Relaxed structures from a DFT study of B on Si's site next to Cl on C's site in SiC (P63mc); 4H polytype

They can include metastable forms, forms that only their symmetry keeps from distorting, and reference structures, such as a clean host or a free molecule. Many lattices were held, and may come from another functional. Learned potentials proposed many of the starting structures, and made any amorphous part.

A supercell with the defect (1 B, 47 C, 1 Cl and 47 Si atoms, charge +1, net moment 1 μB), relaxed in r2SCAN:
96
Lattice="9.2337 5.3311 0 -9.2337 5.3311 0 0 5.3311 10.0772" pbc="T T T"
Si -4.563 2.678 0.016
Si 1.483 2.675 0.014
Si -6.141 5.306 0.017
Si -3.066 5.343 0.01
Si -0.012 5.344 0.009
Si 3.042 5.318 0.007
Si -4.658 7.959 0.005
Si -1.538 7.991 0.007
Si 1.578 7.983 0.015
Si 5.894 5.172 0.1
B -1.539 3.127 0.162
Si 0.466 10.387 0.195
C -1.541 2.719 1.767
C 1.54 2.669 1.893
C -6.14 5.342 1.905
C -3.078 5.348 1.895
C 0.002 5.347 1.895
C 3.077 5.332 1.894
C 6.147 5.334 1.902
C -4.624 8.002 1.893
C -1.538 8.005 1.89
C 1.546 7.985 1.904
C 4.613 8.002 1.895
C -0.008 10.675 1.938
Si -0.019 1.813 2.487
Si 1.537 4.447 2.517
Si 4.593 4.435 2.546
Si -4.611 4.452 2.521
Si -1.538 4.463 2.507
Si -6.155 7.109 2.532
Si -3.084 7.116 2.518
Si 0.01 7.113 2.523
Si 3.08 7.105 2.532
Si 6.171 7.147 2.485
Si -1.537 9.774 2.522
Si 1.564 9.767 2.526
C -1.537 4.441 4.402
C 1.549 4.439 4.408
C -6.152 7.11 4.425
C -3.079 7.112 4.41
C 0.001 7.113 4.414
C 3.078 7.107 4.425
C 6.166 7.112 4.391
C -4.615 9.774 4.427
C -1.54 9.783 4.406
C 1.545 9.772 4.425
C 4.611 9.768 4.411
C -0.007 12.447 4.395
Si -3.092 5.324 4.993
Si 0.016 5.326 4.995
Si 3.079 5.334 5.044
Si -7.696 7.995 5.032
Si -1.539 8.015 5.002
Si 1.538 8.004 5.049
Si 4.619 7.992 5.031
Si 7.695 7.996 5.028
Si -3.075 10.669 5.037
Si 0.003 10.668 5.032
Si 3.077 10.663 5.041
Si -4.612 7.999 5.05
C 0.013 5.32 6.903
C -4.6 8 6.947
C -1.541 8.003 6.901
C 1.523 8.003 6.946
C 4.612 7.991 6.925
C -6.159 10.658 6.928
C -3.074 10.659 6.931
C -0.007 10.659 6.929
C 3.079 10.66 6.93
C 6.139 10.65 6.902
C -1.542 13.328 6.921
C 1.541 13.324 6.923
Si -1.542 6.215 7.247
Si 6.148 8.869 7.541
Si 0.001 14.2 7.544
Si 1.546 6.228 7.553
Si -6.149 8.882 7.559
Si -3.055 8.889 7.595
Si -0.025 8.89 7.593
Si 3.069 8.883 7.561
Si -4.617 11.544 7.558
Si 1.535 11.546 7.557
Si -1.54 11.554 7.56
Si 4.605 11.555 7.55
C 1.57 6.243 9.437
C -6.112 8.867 9.446
C 6.133 8.857 9.446
C 0.007 14.164 9.431
Cl -1.536 6.228 9.452
C -2.959 8.87 9.517
C -0.125 8.869 9.516
C 3.047 8.876 9.456
C -4.612 11.533 9.453
C 1.533 11.537 9.452
C -1.541 11.567 9.455
C 4.595 11.551 9.453

A supercell with the defect (1 B, 47 C, 1 Cl and 47 Si atoms, charge +1, net moment 1 μB), relaxed in HSE06:
96
Lattice="9.2337 5.3311 0 -9.2337 5.3311 0 0 5.3311 10.0772" pbc="T T T"
Si -4.563 2.678 0.016
Si 1.483 2.676 0.014
Si -6.138 5.308 0.015
Si -3.065 5.342 0.01
Si -0.013 5.343 0.009
Si 3.043 5.317 0.006
Si -4.658 7.96 0.005
Si -1.537 7.99 0.007
Si 1.578 7.979 0.013
Si 5.893 5.171 0.1
B -1.539 3.127 0.162
Si 0.462 10.389 0.194
C -1.541 2.718 1.765
C 1.54 2.669 1.894
C -6.141 5.342 1.904
C -3.078 5.348 1.896
C 0.002 5.347 1.896
C 3.077 5.332 1.894
C 6.147 5.335 1.902
C -4.623 8.002 1.893
C -1.538 8.005 1.891
C 1.546 7.987 1.903
C 4.613 8.002 1.895
C -0.006 10.674 1.938
Si -0.019 1.813 2.487
Si 1.537 4.447 2.517
Si 4.594 4.436 2.546
Si -4.612 4.452 2.521
Si -1.538 4.462 2.507
Si -6.155 7.109 2.531
Si -3.084 7.116 2.518
Si 0.009 7.114 2.523
Si 3.079 7.106 2.531
Si 6.171 7.147 2.484
Si -1.537 9.775 2.522
Si 1.564 9.767 2.53
C -1.537 4.441 4.402
C 1.55 4.439 4.408
C -6.151 7.11 4.425
C -3.079 7.111 4.411
C 0.001 7.113 4.415
C 3.078 7.107 4.425
C 6.166 7.112 4.391
C -4.615 9.774 4.427
C -1.539 9.783 4.406
C 1.545 9.772 4.427
C 4.611 9.767 4.411
C -0.007 12.447 4.395
Si -3.092 5.324 4.992
Si 0.016 5.325 4.995
Si 3.079 5.333 5.043
Si -7.696 7.994 5.032
Si -1.539 8.015 5.001
Si 1.538 8.004 5.05
Si 4.619 7.992 5.03
Si 7.696 7.996 5.028
Si -3.074 10.669 5.037
Si 0.003 10.668 5.032
Si 3.077 10.662 5.041
Si -4.612 7.999 5.051
C 0.013 5.32 6.904
C -4.6 8 6.948
C -1.54 8.004 6.9
C 1.523 8.003 6.948
C 4.612 7.991 6.924
C 6.139 10.65 6.902
C -6.159 10.658 6.929
C -3.073 10.659 6.931
C -0.007 10.659 6.929
C 3.079 10.66 6.93
C -1.542 13.328 6.921
C 1.541 13.324 6.923
Si -1.542 6.215 7.245
Si 6.148 8.869 7.541
Si 0.001 14.2 7.544
Si 1.547 6.228 7.553
Si -6.149 8.882 7.56
Si -3.055 8.89 7.596
Si -0.026 8.89 7.594
Si 3.069 8.883 7.56
Si -4.616 11.544 7.558
Si 1.534 11.546 7.556
Si -1.54 11.554 7.56
Si 4.604 11.555 7.55
C 1.571 6.242 9.438
C -6.114 8.869 9.448
C 6.134 8.857 9.445
C 0.008 14.164 9.432
Cl -1.54 6.236 9.452
C -2.958 8.87 9.517
C -0.127 8.868 9.517
C 3.047 8.876 9.456
C -4.609 11.533 9.453
C 1.532 11.534 9.452
C -1.541 11.567 9.455
C 4.594 11.551 9.452

A supercell with the defect (1 B, 47 C, 1 Cl and 47 Si atoms, charge +1, net moment 1 μB), relaxed in PBEsol:
96
Lattice="9.2337 5.3311 0 -9.2337 5.3311 0 0 5.3311 10.0772" pbc="T T T"
Si -4.558 2.68 0.015
Si 1.484 2.68 0.015
Si -6.124 5.312 0.01
Si -3.06 5.336 0.013
Si -0.013 5.334 0.013
Si 3.051 5.314 0.013
Si -4.654 7.966 0.009
Si -1.538 7.986 0.01
Si 1.582 7.965 0.008
Si 5.817 5.12 0.139
Si 0.319 10.469 0.128
B -1.534 3.148 0.17
C -1.538 2.718 1.762
C 1.541 2.669 1.895
C -6.151 5.336 1.896
C -3.08 5.348 1.898
C 0.004 5.349 1.898
C 3.073 5.337 1.898
C 6.153 5.338 1.92
C -4.623 7.997 1.896
C -1.538 8.004 1.893
C 1.546 7.998 1.895
C 4.617 8.001 1.895
C 0.006 10.667 1.916
Si -0.021 1.814 2.484
Si 4.594 4.437 2.539
Si -4.611 4.45 2.518
Si -1.538 4.46 2.501
Si 1.539 4.45 2.518
Si -6.155 7.107 2.531
Si -3.085 7.114 2.52
Si 0.01 7.114 2.522
Si 3.082 7.107 2.529
Si 6.181 7.147 2.488
Si -1.535 9.775 2.521
Si 1.565 9.767 2.541
C -1.535 4.441 4.401
C 1.552 4.436 4.409
C -6.15 7.108 4.424
C -3.076 7.113 4.413
C 0.004 7.112 4.414
C 3.078 7.108 4.424
C 6.167 7.114 4.393
C -4.614 9.773 4.427
C -1.535 9.784 4.406
C 1.544 9.773 4.427
C 4.611 9.768 4.409
C -0.006 12.444 4.392
Si -3.089 5.325 4.993
Si 0.017 5.324 4.993
Si 3.081 5.332 5.041
Si -7.694 7.992 5.03
Si -1.536 8.015 5.003
Si 4.621 7.993 5.03
Si 7.698 7.997 5.027
Si -3.074 10.67 5.035
Si 0.002 10.67 5.035
Si 3.08 10.664 5.042
Si -4.611 8.001 5.051
Si 1.539 8 5.051
C 0.02 5.316 6.905
C -4.599 8.002 6.949
C -1.537 8.006 6.904
C 1.524 8.001 6.949
C 4.615 7.991 6.923
C 6.14 10.648 6.905
C -6.155 10.658 6.928
C -3.071 10.657 6.93
C -0.004 10.657 6.93
C 3.081 10.658 6.93
C -1.536 13.328 6.921
C 1.545 13.321 6.923
Si -1.537 6.214 7.24
Si 6.152 8.867 7.542
Si 0.007 14.198 7.542
Si 1.552 6.225 7.551
Si -6.148 8.882 7.56
Si -3.054 8.889 7.6
Si -0.022 8.89 7.599
Si 3.073 8.882 7.561
Si -4.613 11.544 7.556
Si 1.537 11.544 7.557
Si -1.538 11.553 7.561
Si 4.607 11.557 7.552
C 1.566 6.228 9.448
C 6.143 8.839 9.438
C 4.592 11.562 9.449
C 0.018 14.175 9.441
Cl -1.54 6.25 9.47
C -6.121 8.873 9.454
C -2.952 8.864 9.518
C -0.121 8.865 9.517
C 3.045 8.873 9.454
C -4.609 11.533 9.452
C 1.531 11.533 9.452
C -1.538 11.565 9.455

A supercell with the defect (1 B, 47 C, 1 Cl and 47 Si atoms, charge +1, net moment 1 μB), relaxed in RPBE:
96
Lattice="9.2337 5.3311 0 -9.2337 5.3311 0 0 5.3311 10.0772" pbc="T T T"
Si -4.558 2.681 0.015
Si 1.485 2.68 0.015
Si -6.123 5.313 0.009
Si -3.06 5.337 0.012
Si -0.012 5.335 0.012
Si 3.055 5.312 0.014
Si -4.653 7.969 0.01
Si -1.538 7.986 0.009
Si 1.583 7.964 0.007
Si 0.308 10.476 0.122
B -1.534 3.146 0.169
Si 5.784 5.102 0.153
C -1.537 2.718 1.764
C 1.542 2.669 1.895
C -6.151 5.336 1.896
C -3.079 5.348 1.897
C 0.004 5.349 1.898
C 3.071 5.339 1.9
C 6.157 5.341 1.926
C -4.623 7.994 1.898
C -1.538 8.004 1.893
C 1.547 7.999 1.895
C 4.618 8.001 1.895
C 0.007 10.667 1.913
Si -0.019 1.814 2.485
Si -4.611 4.45 2.518
Si 4.595 4.437 2.536
Si -1.537 4.461 2.503
Si 1.539 4.451 2.519
Si -6.155 7.107 2.531
Si -3.084 7.113 2.521
Si 0.01 7.115 2.521
Si 3.082 7.108 2.53
Si 6.181 7.147 2.489
Si -1.535 9.775 2.522
Si 1.565 9.767 2.542
C -1.535 4.441 4.401
C 1.551 4.436 4.409
C -6.15 7.108 4.424
C -3.076 7.113 4.414
C 0.005 7.112 4.413
C 3.078 7.109 4.424
C 6.167 7.114 4.394
C -4.615 9.773 4.426
C -1.534 9.784 4.407
C 1.543 9.773 4.427
C 4.611 9.769 4.408
C -0.006 12.444 4.391
Si -3.089 5.325 4.994
Si 0.017 5.324 4.993
Si 3.082 5.332 5.04
Si -7.694 7.992 5.03
Si -4.612 8.002 5.05
Si -1.536 8.015 5.004
Si 4.621 7.993 5.031
Si 7.698 7.997 5.027
Si -3.075 10.669 5.034
Si 0.002 10.669 5.036
Si 3.08 10.664 5.042
Si 1.539 8 5.05
C 0.021 5.316 6.904
C -4.598 8.002 6.948
C -1.537 8.007 6.904
C 1.525 8.001 6.949
C 4.615 7.991 6.923
C 6.14 10.648 6.906
C -6.155 10.658 6.928
C -3.07 10.658 6.93
C -0.003 10.657 6.931
C 3.082 10.658 6.929
C -1.535 13.328 6.92
C 1.545 13.321 6.923
Si -1.536 6.214 7.24
Si 6.154 8.867 7.542
Si 0.008 14.198 7.541
Si 1.553 6.225 7.551
Si -6.148 8.882 7.56
Si -3.054 8.89 7.599
Si -0.021 8.89 7.599
Si 3.073 8.882 7.561
Si -4.613 11.544 7.557
Si 1.538 11.543 7.557
Si -1.538 11.553 7.561
Si 4.608 11.558 7.552
C 1.566 6.227 9.448
C 6.146 8.836 9.435
C 4.591 11.567 9.445
C 0.019 14.178 9.441
Cl -1.542 6.24 9.467
C -6.121 8.873 9.454
C -2.952 8.864 9.517
C -0.119 8.865 9.517
C 3.044 8.871 9.453
C -4.609 11.533 9.452
C 1.532 11.533 9.451
C -1.537 11.565 9.455
